Simulation summary

PBEsol ΔSCF on r2SCAN geometries gives F on O's site next to a vacancy of Ge in α-quartz GeO2 (space group P3121) (charge -1, atom: Ge with 1 F at 1.72 Å and 3 O at 1.74 to 1.75 Å, 1.7 Å from the defect) (remark: such values missed their lab check) a core-level Ge 2p binding-energy shift (relative to the perfect crystal) of -0.10 eV.
r2SCAN+rVV10 predicts that the band of the O-H stretch of weakly hydrogen-bonded OH bonded to Si (one mode per cell) at the reacting site before the step Hf-O-H* + SiMe3(NMe2) → Hf-O-SiMe3* + HNMe2 (earlier: HfCl4 binds at O-H and loses Cl as HCl, then H2O replaces the grafted group's Cl with OH, releasing HCl (three times)) on α-cristobalite SiO$_2$(101) with a single-silanol density of 4.9 nm⁻² (1.6 nm² cell) (remark: not checked against measurements) has an infrared intensity (per cell, field normal to the surface) of 15 km/mol.